Relaxed structures from a DFT study of In on Zn's site next to a vacancy of O in ZnO (P63mc)

They can include metastable forms and reference structures, such as a clean host or a free molecule. Learned potentials proposed many of the starting structures, and made any amorphous part.

A periodic cell (InO69Zn69, charge +3), relaxed in HSE06:
139
Lattice="0 11.2562 -5.221 8.1234 -8.4421 -5.221 -8.1234 -8.4421 -5.221" pbc="T T T"
O -0.002 -9.407 -13.705
O -0.015 -3.732 -13.69
Zn -3.226 -1.909 -13.066
Zn -1.63 -4.686 -13.032
Zn -0.033 -1.805 -13.042
Zn 3.281 -1.804 -13.042
Zn -0.395 -7.744 -12.906
Zn 1.624 -4.214 -12.884
O -0.006 -13.094 -11.084
O -1.607 -10.297 -11.094
O 1.624 -10.31 -11.077
O -3.223 -7.486 -11.092
O 0.004 -7.509 -11.071
O 3.244 -7.509 -11.07
O -1.599 -4.698 -11.066
O -3.212 -1.895 -11.08
O 0.015 -1.89 -11.067
O 3.233 -1.89 -11.067
O -4.76 0.872 -11.109
O -1.592 0.925 -11.061
O 1.624 0.914 -11.057
O 4.84 0.925 -11.062
O 1.624 -4.68 -11.048
Zn -1.635 -12.168 -10.451
Zn -3.237 -3.771 -10.463
Zn -4.84 -1.028 -10.464
Zn -3.162 1.894 -10.453
Zn 6.41 1.894 -10.453
Zn -0.06 -14.93 -10.448
Zn 1.624 -12.184 -10.445
Zn 0.015 -9.408 -10.404
Zn 1.624 -6.563 -10.445
Zn -1.628 -6.546 -10.403
Zn -0.026 -3.736 -10.381
Zn 3.274 -3.736 -10.381
Zn -1.603 -0.948 -10.433
Zn 1.624 -0.944 -10.404
Zn 4.851 -0.948 -10.433
Zn 0.029 1.879 -10.439
Zn 3.219 1.879 -10.439
O -1.64 -12.171 -8.468
O 1.624 -12.207 -8.46
O -3.199 -9.351 -8.482
O 1.624 -6.561 -8.481
O -4.83 -6.535 -8.489
O -6.499 -3.751 -8.477
O -3.232 -3.77 -8.482
O 6.48 -3.77 -8.482
O -4.873 -0.965 -8.483
O -3.242 1.883 -8.475
O 0.025 1.884 -8.451
O 3.224 1.885 -8.451
O 6.49 1.883 -8.475
O -4.861 4.71 -8.468
O -1.643 4.67 -8.47
O 1.624 4.688 -8.467
O 4.891 4.67 -8.469
O 0.019 -9.378 -8.447
O 3.23 -9.378 -8.447
O -1.605 -6.568 -8.445
O 4.853 -6.568 -8.445
O 0 -3.736 -8.418
O 3.249 -3.736 -8.418
O -1.621 -0.935 -8.442
O 1.624 -0.936 -8.411
O 4.869 -0.935 -8.442
Zn -4.718 -10.405 -7.999
Zn 0.002 3.765 -7.85
Zn 3.246 3.765 -7.85
Zn -1.591 -10.307 -7.82
Zn 1.624 -10.331 -7.809
Zn 4.84 -10.307 -7.821
Zn -3.229 -7.486 -7.835
Zn 0.018 -7.504 -7.821
Zn 3.23 -7.504 -7.821
Zn -4.864 -4.657 -7.846
Zn -1.618 -4.7 -7.823
Zn 1.624 -4.697 -7.832
Zn 4.867 -4.7 -7.823
Zn -6.5 -1.9 -7.822
Zn -3.209 -1.938 -7.847
Zn 0.005 -1.869 -7.786
Zn 3.243 -1.869 -7.785
Zn 6.457 -1.938 -7.847
Zn -1.559 0.944 -7.847
Zn 1.624 0.939 -7.798
Zn 4.807 0.944 -7.848
Zn -3.245 3.757 -7.811
Zn -1.649 6.533 -7.845
Zn 1.624 6.544 -7.848
Zn -4.48 0.698 -7.683
In -6.499 -9.377 -5.945
O -3.267 -7.509 -5.851
O 6.514 -7.509 -5.851
O -6.5 -7.367 -5.887
O -4.869 -4.652 -5.863
O 1.624 -4.702 -5.855
O -3.268 -1.855 -5.873
O -1.652 0.956 -5.871
O -0.005 3.766 -5.866
O 3.253 3.766 -5.866
O -1.663 6.547 -5.859
O 1.624 6.579 -5.859
O -0.114 9.315 -5.888
O -0.002 -7.509 -5.844
O 3.25 -7.509 -5.844
O -1.64 -4.694 -5.847
O 4.889 -4.694 -5.847
O 0.002 -1.865 -5.77
O 3.246 -1.865 -5.77
O 1.624 0.932 -5.78
O -3.276 3.744 -5.844
Zn -0.002 -3.788 -5.255
Zn 3.251 -3.788 -5.255
Zn -1.659 -0.911 -5.253
Zn 4.908 -0.911 -5.253
Zn -0.031 1.902 -5.261
Zn 3.279 1.902 -5.261
Zn -1.618 -6.568 -5.231
Zn 1.624 -6.574 -5.225
Zn 4.865 -6.568 -5.231
Zn -4.816 -6.488 -5.227
Zn -3.24 -3.726 -5.23
Zn -4.89 -0.966 -5.182
Zn 1.624 -0.935 -5.213
Zn -3.247 1.896 -5.182
Zn -1.638 4.671 -5.242
Zn 1.624 4.681 -5.242
Zn -0.034 7.414 -5.243
O -0.01 -3.804 -3.26
O 3.259 -3.804 -3.259
O -1.676 -0.909 -3.261
O -0.045 1.907 -3.268
O -3.235 -3.729 -3.248
O 1.624 -0.936 -2.965
Zn -0.156 -1.963 -2.777
Zn 1.624 1.117 -2.777
Zn -1.646 0.956 -2.614
Zn -0.011 3.785 -2.625

A periodic cell (InO69Zn69, charge +1), relaxed in HSE06:
139
Lattice="0 11.2562 -5.221 8.1234 -8.4421 -5.221 -8.1234 -8.4421 -5.221" pbc="T T T"
O 0 -3.756 -13.684
Zn -1.62 -4.692 -13.059
Zn 1.626 -4.68 -13.056
Zn -3.238 -1.884 -13.063
Zn 0.001 -1.877 -13.054
Zn 3.241 -1.876 -13.057
Zn 0.006 -7.456 -13.031
O -0.001 -13.129 -11.079
O -1.616 -10.312 -11.076
O 1.597 -10.303 -11.088
O -3.244 -7.505 -11.067
O -0.001 -7.512 -11.074
O 3.242 -7.505 -11.075
O -1.619 -4.697 -11.077
O 1.622 -4.695 -11.073
O -3.24 -1.882 -11.074
O 0.002 -1.88 -11.07
O 3.249 -1.878 -11.069
O -4.871 0.945 -11.074
O -1.625 0.935 -11.06
O 1.626 0.935 -11.063
O 4.874 0.937 -11.072
Zn -4.839 -0.925 -10.478
Zn 4.861 -0.933 -10.455
Zn -6.487 1.886 -10.455
Zn 6.488 1.882 -10.457
Zn 0 -15.007 -10.447
Zn -1.624 -12.201 -10.438
Zn 1.621 -12.195 -10.447
Zn -0.021 -9.367 -10.385
Zn -1.63 -6.56 -10.431
Zn 1.629 -6.56 -10.432
Zn -3.241 -3.757 -10.448
Zn 0.001 -3.753 -10.441
Zn 3.244 -3.754 -10.445
Zn -1.616 -0.941 -10.439
Zn 1.622 -0.941 -10.441
Zn -3.242 1.887 -10.45
Zn 0.001 1.875 -10.443
Zn 3.247 1.877 -10.447
O -1.621 -12.19 -8.461
O 1.621 -12.189 -8.467
O -3.245 -9.372 -8.457
O 3.24 -9.38 -8.466
O -1.625 -6.56 -8.453
O 1.621 -6.562 -8.454
O 4.872 -6.566 -8.461
O -4.88 -6.548 -8.459
O -0.002 -3.75 -8.456
O -6.524 -3.725 -8.471
O -3.256 -3.747 -8.463
O 3.25 -3.749 -8.458
O 6.504 -3.743 -8.462
O -4.91 -0.93 -8.47
O -1.64 -0.943 -8.454
O 1.627 -0.941 -8.455
O 4.906 -0.943 -8.46
O 6.52 1.845 -8.462
O -6.505 1.866 -8.463
O -3.245 1.881 -8.463
O 0.002 1.871 -8.457
O 3.26 1.867 -8.46
O -4.877 4.69 -8.463
O -1.626 4.691 -8.454
O 1.63 4.685 -8.451
O 4.883 4.681 -8.465
O -0.004 -9.374 -8.431
In -6.837 -1.681 -7.977
Zn -1.637 6.563 -7.852
Zn 1.64 6.559 -7.853
Zn -4.869 -10.314 -7.843
Zn -1.632 -10.321 -7.817
Zn 1.625 -10.32 -7.822
Zn 4.865 -10.316 -7.84
Zn -3.254 -7.492 -7.833
Zn -0.003 -7.491 -7.814
Zn 3.245 -7.505 -7.834
Zn -4.878 -4.672 -7.835
Zn -1.627 -4.682 -7.827
Zn 1.621 -4.684 -7.826
Zn 4.864 -4.698 -7.836
Zn -3.265 -1.88 -7.833
Zn -0.006 -1.875 -7.83
Zn 3.246 -1.877 -7.835
Zn 6.457 -1.906 -7.812
Zn -1.622 0.935 -7.837
Zn 1.627 0.936 -7.836
Zn 4.873 0.938 -7.825
Zn -4.854 0.965 -7.831
Zn -0.002 3.745 -7.845
Zn 3.258 3.744 -7.842
Zn -3.252 3.757 -7.836
O -6.5 -7.502 -5.852
O 6.501 -7.506 -5.851
O -4.883 -4.68 -5.854
O 4.879 -4.687 -5.852
O -3.263 -1.875 -5.852
O 3.257 -1.875 -5.85
O -1.632 0.934 -5.851
O -0.004 3.745 -5.853
O 3.259 3.747 -5.853
O -3.252 -7.496 -5.849
O 0 -7.502 -5.834
O 3.25 -7.505 -5.848
O -1.626 -4.684 -5.84
O 1.626 -4.687 -5.838
O -0.002 -1.878 -5.841
O 1.629 0.936 -5.85
O -3.253 3.752 -5.848
O -1.62 6.567 -5.837
O 1.634 6.562 -5.832
O 0.002 9.377 -5.841
Zn -0.003 7.507 -5.364
Zn 1.63 4.655 -5.259
Zn -4.876 -6.558 -5.229
Zn -1.627 -6.562 -5.223
Zn 1.628 -6.566 -5.221
Zn 4.874 -6.566 -5.231
Zn -3.254 -3.75 -5.224
Zn 0 -3.752 -5.214
Zn 3.253 -3.751 -5.224
Zn -4.876 -0.935 -5.225
Zn -1.632 -0.941 -5.23
Zn 1.626 -0.939 -5.23
Zn 4.869 -0.933 -5.214
Zn -3.251 1.874 -5.226
Zn -0.003 1.862 -5.235
Zn 3.251 1.871 -5.223
Zn -1.628 4.675 -5.235
O -3.255 -3.752 -3.236
O 0.004 -3.753 -3.212
O 3.259 -3.753 -3.233
O -1.63 -0.941 -3.24
O 1.628 -0.936 -3.239
O -0.002 1.867 -3.247
Zn 0 -1.861 -2.635
Zn -1.63 0.934 -2.619
Zn 1.629 0.94 -2.618
Zn -0.013 3.719 -2.614

A periodic cell (InO69Zn69, charge +3), relaxed in DD-r2SCAN (23.1% exact exchange):
139
Lattice="0 11.1744 -5.1763 8.0644 -8.3808 -5.1763 -8.0644 -8.3808 -5.1763" pbc="T T T"
O -0.001 -9.342 -13.594
O -0.014 -3.707 -13.577
Zn -3.201 -1.898 -12.96
Zn -1.616 -4.654 -12.926
Zn -0.033 -1.795 -12.935
Zn 3.258 -1.794 -12.935
Zn -0.387 -7.689 -12.8
Zn 1.613 -4.187 -12.774
O -0.006 -12.996 -10.995
O -1.593 -10.22 -11.005
O 1.612 -10.235 -10.988
O 0.008 -7.455 -10.978
O 3.218 -7.455 -10.977
O -3.195 -7.431 -11.001
O -1.583 -4.666 -10.974
O 1.613 -4.649 -10.951
O -3.183 -1.885 -10.989
O 0.018 -1.881 -10.976
O 3.207 -1.881 -10.976
O -4.721 0.862 -11.019
O -1.576 0.913 -10.967
O 1.613 0.902 -10.963
O 4.801 0.914 -10.968
Zn -0.059 -14.819 -10.365
Zn -1.623 -12.077 -10.367
Zn 1.612 -12.095 -10.362
Zn 1.613 -6.517 -10.354
Zn -3.21 -3.748 -10.38
Zn -4.802 -1.026 -10.383
Zn -3.135 1.878 -10.369
Zn 6.36 1.878 -10.37
Zn 0.017 -9.339 -10.318
Zn -1.612 -6.501 -10.316
Zn -0.024 -3.711 -10.29
Zn 3.249 -3.711 -10.29
Zn -1.587 -0.945 -10.346
Zn 1.613 -0.941 -10.313
Zn 4.812 -0.945 -10.346
Zn 0.032 1.862 -10.35
Zn 3.193 1.862 -10.35
O -1.628 -12.083 -8.4
O 1.612 -12.123 -8.392
O -3.172 -9.283 -8.411
O 0.021 -9.312 -8.376
O 3.204 -9.312 -8.376
O -4.792 -6.489 -8.419
O -1.589 -6.521 -8.373
O 1.613 -6.513 -8.405
O 4.814 -6.521 -8.374
O -6.452 -3.728 -8.411
O -3.207 -3.745 -8.415
O 6.432 -3.746 -8.415
O -4.839 -0.961 -8.418
O -1.608 -0.929 -8.37
O 4.833 -0.929 -8.37
O -3.221 1.868 -8.407
O 0.027 1.868 -8.378
O 3.198 1.868 -8.378
O 6.446 1.868 -8.407
O -1.632 4.633 -8.4
O 4.857 4.633 -8.4
O -4.826 4.674 -8.401
O 1.613 4.651 -8.396
O 0 -3.706 -8.342
O 3.225 -3.706 -8.342
O 1.613 -0.931 -8.337
Zn -4.681 -10.331 -7.934
Zn -1.578 -10.234 -7.756
Zn 4.803 -10.233 -7.756
Zn 0.02 -7.453 -7.755
Zn 3.205 -7.453 -7.755
Zn -3.203 -7.432 -7.772
Zn -1.606 -4.666 -7.759
Zn 1.613 -4.663 -7.766
Zn 4.831 -4.666 -7.759
Zn -4.828 -4.625 -7.786
Zn -6.452 -1.89 -7.764
Zn -3.187 -1.925 -7.788
Zn 6.412 -1.925 -7.788
Zn -1.551 0.938 -7.787
Zn 4.776 0.938 -7.787
Zn 0.001 3.736 -7.789
Zn 3.224 3.736 -7.789
Zn -1.639 6.483 -7.784
Zn 1.612 6.494 -7.787
Zn 1.613 -10.262 -7.745
Zn 0.006 -1.853 -7.711
Zn 3.219 -1.853 -7.711
Zn 1.613 0.929 -7.725
Zn -3.224 3.727 -7.75
Zn -4.453 0.692 -7.624
In -6.452 -9.31 -5.888
O -3.244 -7.457 -5.803
O -0.002 -7.458 -5.793
O 3.227 -7.458 -5.793
O 6.469 -7.457 -5.804
O -6.452 -7.31 -5.843
O -1.63 -4.661 -5.798
O 1.613 -4.669 -5.804
O 4.855 -4.661 -5.798
O -4.833 -4.615 -5.819
O -3.246 -1.839 -5.829
O -1.644 0.95 -5.825
O -3.256 3.715 -5.798
O -0.006 3.738 -5.82
O 3.231 3.738 -5.82
O -1.656 6.496 -5.813
O 1.612 6.531 -5.813
O -0.118 9.244 -5.843
O 0.003 -1.85 -5.712
O 3.222 -1.85 -5.712
O 1.613 0.921 -5.723
Zn -1.607 -6.522 -5.191
Zn 1.613 -6.528 -5.184
Zn 4.832 -6.522 -5.191
Zn -4.781 -6.438 -5.188
Zn -0.003 -3.762 -5.213
Zn 3.228 -3.762 -5.213
Zn -3.217 -3.696 -5.191
Zn -1.65 -0.904 -5.212
Zn 4.875 -0.904 -5.212
Zn -0.032 1.886 -5.222
Zn 3.258 1.886 -5.222
Zn -1.629 4.633 -5.204
Zn 1.612 4.646 -5.206
Zn -0.038 7.356 -5.207
Zn -4.856 -0.958 -5.142
Zn 1.613 -0.93 -5.14
Zn -3.227 1.88 -5.14
O -0.011 -3.779 -3.232
O 3.236 -3.779 -3.232
O -3.211 -3.702 -3.224
O -1.667 -0.902 -3.235
O -0.047 1.891 -3.243
O 1.613 -0.931 -2.945
Zn -0.158 -1.95 -2.758
Zn 1.613 1.11 -2.758
Zn -1.637 0.949 -2.596
Zn -0.012 3.756 -2.61

A periodic cell (InO69Zn69, charge +1), relaxed in DD-r2SCAN (23.1% exact exchange):
139
Lattice="0 11.1744 -5.1763 8.0644 -8.3808 -5.1763 -8.0644 -8.3808 -5.1763" pbc="T T T"
O -0.001 -3.729 -13.568
Zn -1.608 -4.662 -12.951
Zn -3.213 -1.872 -12.954
Zn 0.002 -7.42 -12.93
Zn 1.612 -4.651 -12.947
Zn 0.001 -1.864 -12.945
Zn 3.215 -1.864 -12.948
O -0.001 -13.032 -10.986
O -1.601 -10.234 -10.986
O 1.583 -10.227 -10.997
O -3.219 -7.451 -10.973
O -0.001 -7.462 -10.984
O 3.217 -7.451 -10.981
O -1.606 -4.665 -10.983
O 1.609 -4.663 -10.98
O -3.215 -1.87 -10.98
O 0.002 -1.867 -10.976
O 3.223 -1.865 -10.975
O -4.836 0.938 -10.978
O -1.614 0.928 -10.962
O 1.614 0.927 -10.965
O 4.838 0.931 -10.977
Zn 0 -14.896 -10.361
Zn -1.612 -12.108 -10.354
Zn 1.609 -12.104 -10.361
Zn -3.215 -3.732 -10.361
Zn 0 -3.726 -10.354
Zn 3.218 -3.728 -10.357
Zn -4.802 -0.919 -10.391
Zn -1.604 -0.935 -10.351
Zn 1.609 -0.935 -10.352
Zn 4.823 -0.927 -10.368
Zn -6.441 1.875 -10.368
Zn -3.219 1.875 -10.363
Zn 0.001 1.861 -10.354
Zn 3.223 1.865 -10.359
Zn 6.44 1.87 -10.37
Zn -0.021 -9.298 -10.289
Zn -1.616 -6.514 -10.345
Zn 1.614 -6.514 -10.346
O -1.608 -12.1 -8.39
O 1.608 -12.1 -8.396
O -3.221 -9.304 -8.385
O -0.004 -9.305 -8.353
O 3.215 -9.311 -8.394
O -4.845 -6.499 -8.386
O -1.612 -6.512 -8.382
O 1.608 -6.514 -8.382
O 4.836 -6.516 -8.388
O -6.478 -3.694 -8.398
O -3.233 -3.72 -8.391
O -0.002 -3.723 -8.384
O 3.227 -3.722 -8.386
O 6.458 -3.711 -8.389
O -4.878 -0.925 -8.397
O -1.63 -0.937 -8.38
O 1.615 -0.935 -8.381
O 4.871 -0.935 -8.388
O -6.461 1.848 -8.39
O 6.472 1.83 -8.392
O -3.222 1.868 -8.391
O 0.002 1.857 -8.382
O 3.235 1.854 -8.388
O 4.848 4.645 -8.393
O -4.844 4.655 -8.391
O -1.615 4.658 -8.379
O 1.618 4.652 -8.374
In -6.796 -1.664 -7.916
Zn -4.833 -10.239 -7.777
Zn 1.614 -10.246 -7.753
Zn 4.828 -10.241 -7.776
Zn -3.23 -7.437 -7.769
Zn 3.221 -7.448 -7.769
Zn 4.831 -4.66 -7.772
Zn -4.845 -4.636 -7.771
Zn -1.616 -4.647 -7.761
Zn 1.61 -4.65 -7.76
Zn -3.245 -1.866 -7.768
Zn -0.006 -1.862 -7.763
Zn 3.225 -1.863 -7.769
Zn 6.423 -1.88 -7.756
Zn -1.611 0.928 -7.772
Zn 1.615 0.929 -7.771
Zn 4.836 0.932 -7.761
Zn -4.818 0.958 -7.767
Zn -3.23 3.73 -7.77
Zn -0.003 3.719 -7.778
Zn 3.235 3.717 -7.777
Zn -1.626 6.516 -7.782
Zn 1.627 6.512 -7.781
Zn -1.621 -10.246 -7.75
Zn -0.003 -7.435 -7.745
O -6.454 -7.446 -5.803
O -3.229 -7.44 -5.799
O -0.001 -7.446 -5.78
O 3.226 -7.449 -5.798
O 6.454 -7.45 -5.803
O 1.613 -4.653 -5.786
O 4.844 -4.651 -5.802
O -4.848 -4.645 -5.804
O -1.615 -4.649 -5.789
O -3.241 -1.861 -5.801
O -0.002 -1.864 -5.79
O 3.235 -1.861 -5.8
O -1.622 0.927 -5.801
O 1.617 0.929 -5.799
O -3.232 3.724 -5.798
O -0.005 3.718 -5.801
O 3.236 3.719 -5.803
O -1.61 6.52 -5.784
O 1.619 6.516 -5.776
O 0.001 9.309 -5.789
Zn -0.006 7.454 -5.306
Zn -4.841 -6.509 -5.187
Zn -1.616 -6.514 -5.177
Zn 1.616 -6.517 -5.175
Zn 4.839 -6.516 -5.189
Zn -3.231 -3.723 -5.18
Zn 0 -3.724 -5.168
Zn 3.229 -3.724 -5.179
Zn -4.844 -0.929 -5.183
Zn -1.621 -0.935 -5.187
Zn 1.614 -0.933 -5.187
Zn 4.836 -0.928 -5.173
Zn -0.004 1.847 -5.194
Zn -3.23 1.859 -5.182
Zn 3.228 1.856 -5.18
Zn -1.619 4.64 -5.191
Zn 1.619 4.62 -5.217
O -3.233 -3.726 -3.207
O 0.003 -3.726 -3.181
O 3.235 -3.726 -3.203
O -1.619 -0.935 -3.211
O 1.616 -0.93 -3.211
O -0.003 1.853 -3.22
Zn -0.001 -1.848 -2.611
Zn -1.619 0.927 -2.599
Zn 1.617 0.933 -2.599
Zn -0.013 3.691 -2.596

A periodic cell (InO69Zn69, charge +3), relaxed in r2SCAN:
139
Lattice="0 11.2083 -5.2113 8.0889 -8.4062 -5.2113 -8.0889 -8.4062 -5.2113" pbc="T T T"
O 0.002 -9.37 -13.69
O -0.015 -3.722 -13.674
Zn -1.622 -4.667 -13.009
Zn -3.21 -1.904 -13.044
Zn -0.03 -1.804 -13.019
Zn 3.265 -1.803 -13.019
Zn -0.379 -7.706 -12.89
Zn 1.618 -4.21 -12.863
O -0.007 -13.033 -11.073
O -1.6 -10.252 -11.081
O 1.617 -10.265 -11.065
O -3.207 -7.454 -11.077
O 0.006 -7.478 -11.055
O 3.229 -7.478 -11.054
O -1.588 -4.681 -11.051
O -3.19 -1.892 -11.068
O 0.019 -1.887 -11.053
O 3.216 -1.886 -11.054
O -4.723 0.858 -11.096
O 1.618 -4.662 -11.027
O -1.578 0.914 -11.046
O 1.618 0.905 -11.042
O 4.813 0.915 -11.047
Zn -4.815 -1.033 -10.451
Zn -0.063 -14.861 -10.433
Zn -1.628 -12.113 -10.434
Zn 1.617 -12.13 -10.428
Zn 0.015 -9.367 -10.386
Zn -1.618 -6.521 -10.384
Zn 1.618 -6.537 -10.429
Zn -3.22 -3.76 -10.446
Zn -0.024 -3.722 -10.358
Zn 3.258 -3.721 -10.358
Zn -1.59 -0.949 -10.412
Zn 1.617 -0.944 -10.38
Zn 4.825 -0.949 -10.412
Zn -3.14 1.884 -10.437
Zn 0.033 1.868 -10.416
Zn 3.202 1.868 -10.416
Zn 6.374 1.885 -10.438
O 1.617 -12.158 -8.453
O -1.631 -12.122 -8.46
O -3.179 -9.311 -8.469
O -4.805 -6.508 -8.478
O 1.618 -6.532 -8.471
O -3.217 -3.754 -8.474
O 6.452 -3.754 -8.474
O -6.472 -3.739 -8.472
O -4.856 -0.964 -8.478
O -3.23 1.877 -8.468
O 6.465 1.877 -8.468
O -1.635 4.647 -8.461
O 4.87 4.647 -8.461
O -4.839 4.685 -8.462
O 1.618 4.664 -8.457
O 0.021 -9.339 -8.437
O 3.214 -9.339 -8.437
O -1.593 -6.539 -8.433
O 4.829 -6.539 -8.433
O 0.001 -3.716 -8.403
O 3.235 -3.716 -8.403
O -1.611 -0.932 -8.43
O 1.618 -0.933 -8.399
O 4.846 -0.932 -8.43
O 0.027 1.873 -8.438
O 3.209 1.873 -8.438
Zn -4.697 -10.361 -7.982
Zn -1.581 -10.267 -7.806
Zn 1.617 -10.292 -7.796
Zn 4.816 -10.267 -7.807
Zn -3.212 -7.454 -7.821
Zn 0.021 -7.474 -7.807
Zn 3.214 -7.474 -7.807
Zn -1.611 -4.678 -7.81
Zn 1.618 -4.678 -7.818
Zn 4.845 -4.678 -7.809
Zn -4.843 -4.638 -7.836
Zn -6.472 -1.896 -7.812
Zn -3.198 -1.926 -7.836
Zn 0.008 -1.858 -7.759
Zn 3.227 -1.858 -7.759
Zn 6.432 -1.927 -7.836
Zn -1.558 0.94 -7.835
Zn 1.618 0.93 -7.772
Zn 4.793 0.94 -7.835
Zn -3.232 3.74 -7.798
Zn 0.002 3.747 -7.838
Zn 3.234 3.747 -7.838
Zn -1.644 6.502 -7.834
Zn 1.617 6.514 -7.836
Zn -4.475 0.7 -7.679
In -6.471 -9.338 -5.902
O -6.472 -7.318 -5.885
O -4.848 -4.626 -5.862
O -3.254 -1.845 -5.869
O -1.647 0.952 -5.865
O -0.006 3.749 -5.862
O 3.24 3.749 -5.862
O -1.664 6.514 -5.857
O 1.617 6.549 -5.855
O -0.13 9.265 -5.886
O -3.252 -7.478 -5.845
O -0.001 -7.481 -5.837
O 3.236 -7.481 -5.838
O 6.486 -7.478 -5.846
O -1.634 -4.675 -5.841
O 1.618 -4.684 -5.848
O 4.869 -4.675 -5.841
O 0.005 -1.856 -5.756
O 3.23 -1.856 -5.755
O 1.618 0.923 -5.766
O -3.266 3.726 -5.839
Zn -0.031 1.891 -5.253
Zn 3.266 1.891 -5.253
Zn -4.792 -6.455 -5.221
Zn -1.61 -6.541 -5.224
Zn 1.617 -6.548 -5.217
Zn 4.845 -6.541 -5.224
Zn -0.002 -3.773 -5.246
Zn 3.237 -3.772 -5.246
Zn -3.226 -3.708 -5.223
Zn -4.87 -0.961 -5.175
Zn -1.652 -0.907 -5.243
Zn 1.617 -0.932 -5.159
Zn 4.887 -0.907 -5.243
Zn -3.236 1.885 -5.173
Zn -1.634 4.646 -5.235
Zn 1.617 4.659 -5.237
Zn -0.04 7.373 -5.24
O -0.01 -3.793 -3.258
O 3.245 -3.793 -3.257
O -1.674 -0.905 -3.259
O -0.049 1.898 -3.267
O -3.223 -3.716 -3.249
O 1.618 -0.934 -2.966
Zn -0.157 -1.956 -2.771
Zn 1.618 1.112 -2.77
Zn -1.642 0.952 -2.61
Zn -0.011 3.768 -2.625
